Calculated properties

Q: What does r²SCAN give for a Si-on-Hf antisite defect in hafnium orthosilicate (#141) (charge -2, C1 symmetry)?
A: The average Si–O bond length over 2 bonds to the defect Si is 1.883 Å and the total spin moment m_spin is 0 Bohr magnetons.

Q: What does HSE06 on r2SCAN geometries give for an O vacancy (charge +1; the missing O was bonded to 2 In and 2 Ga; nearest metals Ga at 1.9 Å, In at 2.0 Å, In at 2.6 Å, Ga at 2.7 Å and Zn at 3.0 Å) in amorphous In-Ga-Zn-O (In:Ga:Zn = 2:3:1) (remark: not checked against measurements; a learned potential made the glass; this form is never the stable one in HSE06)?
A: The RMS field spread σ_B of the whole In, Ga and H EPR hyperfine pattern about its center of gravity is 155.5 mT, the rms width of the whole ESR spectrum from In, Ga and H hyperfine coupling with the dominant nucleus omitted is 45.3 mT and the spin participation number divided by the number of atoms in the cell (N ≈ 170) is 0.045.

Q: What does r2SCAN on HSE06 geometries give for C on Si's site next to interstitial H in alpha-quartz SiO2 (P3221) (charge 0, spin 1/2, about C1 symmetry, nucleus: H with 1 O at 0.96 Å, part of the defect, 2.52 Å from the atom with the most spin) (remark: this charge is never the stable one)?
A: The isotropic component of the ¹H hyperfine tensor is -0.09 MHz, the ¹H anisotropic hyperfine constant b (A∥ = a + 2b) is 2.67 MHz and the N↑ − N↓ in the atom's Voronoi cell is 0.006 electrons.

Q: What does r2SCAN-D4/SMD//B3LYP-D4 with no outer waters give for the aqueous conversion of [Al(C4H3O6)(H2O)3] (octahedral, singlet, ligand bound by 1 alcohol O and 2 carboxyl O, protonated at alcohol O) to [Al(C4H4O6)(OH)(H2O)3] (octahedral, singlet, ligand bound by 1 alcohol O and 1 carboxyl O, protonated at alcohol O and carboxyl O) (balanced by liquid water; ligand, in any protonation state: L-tartrate) (remark: not checked against measurements)?
A: The standard free energy change ΔG° at 25 °C is 18.6 kJ mol⁻¹.